| formula | case | theory | remark | product energy relative to the separated reactants [eV] |
|---|---|---|---|---|
| slab of Si(111) whose top-layer atoms are each capped with one H | etch step (*Si)3SiCl + HF(g) → (*Si)2SiClF + *SiH (HF breaking the Si-Si back bond), supercell cross-section 1.15 nm² | RPBE//r2SCAN+rVV10 | not checked against measurements; other bonds change too | 0.27 |